Simulation summary

tetragonal K2NaCrF6 (P4/mmm)
functional: HSE
band gap narrowing due to parallel spin alignment (HSE06): 0.62 eV
Eg (HSE06, FM): 4.13 eV

monoclinic NaMnF5 (P2_1)
functional: HSE
band gap narrowing due to parallel spin alignment (HSE06): 0.43 eV
Eg (HSE06, FM): 4.60 eV

tetragonal Cs2FeF4 (I4/mmm)
functional: HSE
band gap narrowing due to parallel spin alignment (HSE06): 0.28 eV
Eg (HSE06, FM): 3.59 eV

scheelite-type YCrO4
functional: HSE
band gap narrowing due to parallel spin alignment (HSE06): 0.28 eV
Eg (HSE06, FM): 1.91 eV

monoclinic FeAlSb2O8 (P2/m)
functional: HSE
band gap narrowing due to parallel spin alignment (HSE06): 0.90 eV

rhombohedral LiLa2FeO6 (R-3)
functional: HSE
band gap narrowing due to parallel spin alignment (HSE06): 0.18 eV
Eg (HSE06, FM): 2.49 eV

orthorhombic KCrPO4 (Pmn2_1)
functional: HSE
band gap narrowing due to parallel spin alignment (HSE06): 0.04 eV
Eg (HSE06, FM): 3.76 eV

orthorhombic NaFePO4 (Pnma)
functional: HSE
band gap narrowing due to parallel spin alignment (HSE06): 0.00 eV
Eg (HSE06, FM): 3.99 eV

tetragonal Rb2MnCl4 (I4/mmm)
functional: HSE
band gap narrowing due to parallel spin alignment (HSE06): 1.13 eV
Eg (HSE06, FM): 4.19 eV

orthorhombic Rb2MgCrF6 (Cmmm)
functional: HSE
band gap narrowing due to parallel spin alignment (HSE06): 0.63 eV
Eg (HSE06, FM): 3.63 eV

tetragonal Zn3MnS4 (I-42m)
functional: HSE
band gap narrowing due to parallel spin alignment (HSE06): 0.35 eV
Eg (HSE06, FM): 2.93 eV

HgCr2O4 (Fd-3m)
functional: HSE
band gap narrowing due to parallel spin alignment (HSE06): 0.30 eV
Eg (HSE06, FM): 2.42 eV

monoclinic VBr3 (C2/c)
functional: HSE
band gap narrowing due to parallel spin alignment (HSE06): 0.31 eV
Eg (HSE06, FM): 2.22 eV

tetragonal CrOF (P4_2/m)
functional: HSE
band gap narrowing due to parallel spin alignment (HSE06): 0.08 eV
Eg (HSE06, FM): 3.33 eV